Computed values

bare Cu(111) versus hydroxylated wurtzite ZnO(0001), with 5.6 bridging OH per nm², initial uptake of tetrakis(ethylmethylamido)hafnium with no inhibitor, precursor pressure of 10 Pa / transition-state theory on r²SCAN+rVV10 (no better than guessing on published processes) (remark: this method missed its lab check on sticking probabilities; first steps on ideal surfaces, not a film's selectivity; this approach missed its lab check on selectivity; uptake on Cu(111) may be too high; uptake on ZnO may be too high) / log10 of the uptake rate ratio of Cu(111) to ZnO at 150 °C: 0.0 / log10 of the uptake rate ratio of Cu(111) to ZnO at 250 °C: 0.0 / log10 of the uptake rate ratio of Cu(111) to ZnO at 350 °C: 0.0